compound	system	method	remark	C_Q (e²qQ/h) of ¹⁷O [MHz]
In-Ga-O in the amorphous phase (In:Ga at. ratio 1:5)	O atom (bonded to 3 Ga; 2.26 Å from the defect) at interstitial H (charge -1; as H on metal; nearest metals Ga at 1.6 Å, Ga at 1.9 Å, Ga at 2.6 Å, Ga at 2.9 Å and Ga at 3.0 Å)	HSE06 on r2SCAN geometries	such values missed their lab check; a learned potential made the glass; usually not the lowest form at this charge	5.13
Ga-Zn-O in the amorphous phase (Ga:Zn at. ratio 5:1)	O atom (bonded to 2 Ga and 1 Zn; 3.93 Å from the defect) at interstitial H (charge -1; as a hydroxyl; nearest metals Ga at 2.5 Å, Ga at 2.8 Å, Ga at 2.8 Å, Ga at 2.8 Å and Zn at 3.2 Å)	HSE06 on r2SCAN geometries	such values missed their lab check; a learned potential made the glass; metals trap two of the electrons	6.48